Computed values

1. luzonite AlGa3As4 (space group P-43m): r2SCAN misfit strain for the best symmetry-preserving match to Si(001) 4.0 %, minimum coincidence cell area A_min on Si(001) (misfit ≤ 2%) 133 Å², lattice mismatch strain with Si(001) for the best simple match that retains symmetry 3.99 %, misfit strain for the best simple lattice match to Si(001) 4.0 %
2. GaCoTc (space group I4mm): r2SCAN misfit strain for the best symmetry-preserving match to Si(001) 2.3 %, minimum coincidence cell area A_min on Si(001) (misfit ≤ 2%) 89 Å², lattice mismatch strain with Si(001) for the best simple match that retains symmetry 2.3 %, misfit strain for the best simple lattice match to Si(001) 2.3 %
3. pyrochlore yttrium hafnate: r2SCAN misfit strain for the best symmetry-preserving match to Si(001) 4.1 %, lattice mismatch strain with Si(001) for the best simple match that retains symmetry 4.1 %, misfit strain for the best simple lattice match to Si(001) 4.1 %
4. BaCu2S2 (space group I41/amd): r2SCAN misfit strain for the best symmetry-preserving match to Si(001) 14.9 %, minimum coincidence cell area A_min on Si(001) (misfit ≤ 2%) 207 Å², lattice mismatch strain with Si(001) for the best simple match that retains symmetry 14.9 %, misfit strain for the best simple lattice match to Si(001) 14.9 %
5. C38-type manganese aluminum germanide: r2SCAN misfit strain for the best symmetry-preserving match to Si(001) 0.2 %, minimum coincidence cell area A_min on Si(001) (misfit ≤ 2%) 15 Å², lattice mismatch strain with Si(001) for the best simple match that retains symmetry 0.2 %, misfit strain for the best simple lattice match to Si(001) 0.2 %